rhombohedral ordered AlP0.8Sb0.2 (space group R3m), +1.5% uniaxial strain along [0001]
functional: WC
computed band gap: 0.00 eV

hexagonal GeLaZn (space group P6_3/mmc), on the lattice of CaZnGe
functional: HSE06
elastic constant C33: 100.5 GPa
elastic constant C44: 70.75 GPa
Poisson's ratio (Hill average): 0.232
longitudinal speed of sound in a polycrystal: 4.912 km/s
transverse speed of sound in a polycrystal: 2.900 km/s
elastic Debye temperature: 341.2 K

Fe5Co5PtNi (space group Imm2), -1% biaxial strain in the (001) plane
functional: PBEsol
net magnetic moment: 1.93 μB per atom

Ti2ZrMoTe8 (space group P2/m)
functional: r2SCAN+rVV10
remark: doubtful
volume: 28.1 Å³ per atom

tetragonal Co4CuPt5 (space group P4/mmm), +3% biaxial strain in the (001) plane, other dimensions held
functional: LDA
density of states within about 0.2 eV of the Fermi level: 1.133 states/eV per atom
spin polarisation near the Fermi level: -60.92 %
largest spin moment on one atom: 1.917 μB
magnetocrystalline anisotropy (positive for an easy axis): 0.333 meV/atom
magnetocrystalline anisotropy per volume (positive for an easy axis): 3.972 MJ/m³
orbital moment of the most magnetic element: 0.091 μB

monoclinic MnS3Se3Sn2 (space group Cm), +1% biaxial strain in the (001) plane
functional: r2SCAN+rVV10
volume: 23.7 Å³ per atom

orthorhombic Al4Cu2Ru (space group Cmmm)
functional: BEEF-vdW
computed band gap: 0.00 eV

cubic Mn4MoTi (space group F-43m)
functional: vdW-DF-cx
remark: doubtful: the average over energy may be far from the value at the Fermi level itself, and can even change the other way
density of states within about 0.2 eV of the Fermi level: 1.625 states/eV per atom

trigonal K2O7PbSn2Sr (space group P3)
functional: r2SCAN
formation energy: -1.80 eV per atom

monoclinic Mo2Se4Te2Zr (space group Cm), +3% biaxial strain in the (010) plane
functional: r2SCAN+rVV10
lattice constant a: 14.13 Å
lattice constant b: 3.408 Å
lattice constant c: 10.84 Å
density: 6.328 g/cm³
mean distance to the nearest neighbour: 2.611 Å
shortest distance from Se to its first shell of neighbours: 2.530 Å

tetragonal FeNi3 (space group I4/mmm)
functional: SevenNet-l3i5 (machine-learned potential)
elastic constant C44: 111.0 GPa
Poisson's ratio (Hill average): 0.304
longitudinal speed of sound in a polycrystal: 5.412 km/s
transverse speed of sound in a polycrystal: 2.872 km/s
elastic Debye temperature: 430.2 K
lab value: FeNi3 (phase not stated): Debye temperature 400 K (calorimetric, approximate value, specific heat)

orthorhombic MoS8TaTi2 (space group Pmm2)
functional: r2SCAN+rVV10
reflectance at 589 nm: 30.19 %
refractive index at 589 nm: 3.280
refractive index at 193 nm: 1.560
extinction coefficient at 193 nm: 2.007

rhombohedral OSc2Zn (space group R-3m)
functional: r2SCAN
density: 4.671 g/cm³
mean distance to the nearest neighbour: 2.392 Å
lattice constant a: 3.209 Å
lattice constant c: 20.48 Å
mean distance from the Zn site to its 12 nearest neighbours: 3.023 Å

orthorhombic Cu2MnS4Ti (space group Fmm2), on the lattice of Cu2MnZrS4
functional: HISS
mean electron effective mass: 0.88 electron masses

trigonal ordered Ga0.875Al0.125Te (space group P3m1), on the lattice of Ga7AlSe8
functional: HSE06+D3(BJ)
computed smallest direct gap: 2.698 eV

orthorhombic C6H11AuCl2S3 (space group P2_12_12_1), +2% uniaxial strain along [001]
functional: HSE06+D3
longest distance from H to its first shell of neighbours: 1.095 Å

GaBi (space group Pm-3m)
functional: HSE06
computed band gap: 0.00 eV

1T-hafnium(IV) telluride
functional: HSE06
computed band gap: 0.00 eV

BaCa4Te3Se2 (space group Cm), +2.4% biaxial strain in the (010) plane
functional: HSE06
remark: doubtful
mean electron effective mass: 0.38 electron masses

hexagonal BaGe3O4 (space group P-62c), +1.6% biaxial strain in the (10-10) plane
functional: HSE06
computed band gap: 3.17 eV

monoclinic ordered Hf0.5Zr0.5SSe (space group C2/m)
functional: PBEsol+SOC
computed smallest direct gap: 0.281 eV

orthorhombic Cu3Mo4 (space group Fmmm), on the lattice of Mo4Ag3
functional: HSE06
density of states within about 0.2 eV of the Fermi level: 0.662 states/eV per atom

orthorhombic BC5Cl2MnO5 (space group Fdd2)
functional: rVV10
computed band gap: 3.47 eV

cubic AsFeMn2 (space group F-43m)
functional: SevenNet-0 (machine-learned potential)
volume: 11.6 Å³ per atom

trigonal Nb2Pd3S8 (space group P-3m1)
functional: rVV10
mean electron effective mass: 1.53 electron masses

tetragonal Cu4Sc3 (space group I4/mmm), +0.8% biaxial strain in the (001) plane
functional: HSE06
volume: 16.8 Å³ per atom

rhombohedral B3Fe2Ru (space group R32)
functional: PBEsol
density of states within about 0.2 eV of the Fermi level: 0.380 states/eV per atom
shear modulus (Hill average): 179.2 GPa
Young's modulus (Hill average): 452.0 GPa
elastic constant C11: 499.0 GPa
elastic constant C12: 194.3 GPa
elastic constant C13: 199.1 GPa

KScIn2Br6 (space group R3), R3 order with 80% unlike pairs
functional: MACE-MPA-0 (machine-learned potential)
formation energy: -1.47 eV per atom

orthorhombic monobromosilane (space group Cmc2_1)
functional: HSEsol
computed band gap: 5.92 eV

orthorhombic cadmium orthogermanate (space group Pbam)
functional: r2SCAN
density: 7.391 g/cm³
mean distance to the nearest neighbour: 2.018 Å
lattice constant a: 5.525 Å
lattice constant b: 9.689 Å
lattice constant c: 3.034 Å
mean distance from the Ge site to its 6 nearest neighbours: 1.944 Å
lab value: Cd2GeO4 (olivine, Pnma): density 6.4 g/cm³ (direct density measurement)

orthorhombic MnO8Rh2W (space group Cmmm), -1.2% biaxial strain in the (100) plane
functional: r2SCAN
net magnetic moment: 0.28 μB per atom

monoclinic Cu2Sn2Te3 (space group P2_1/c), at 4 GPa
functional: r2SCAN
volume: 23.7 Å³ per atom